Simulation summary

crystal; case; functional; remark; E_des(etch product) [eV]
(11-20) facet of α-AlF3; reaction Al(Me2amd)3* → Al vacancy + Al(Me2amd)3(g) (Me2amd = N,N'-dimethylacetamidinate) at a top Al atom (originally bonded to 5 F), 1.39 nm² cell; rev-vdW-DF2//r2SCAN+rVV10; "not checked against measurements; a state may be metastable"; 3.85